First-principles data

compound	symmetry	theory	remark	ΔH_mix relative to CrPdAu2 (P4/mmm) and CrPdAg2 (P4/mmm) [meV/atom]
Ag1 Au3 Cr2 Pd2	Fmmm	DFT (LDA)	doubtful: it includes the strain energy of another functional's geometry	-9.910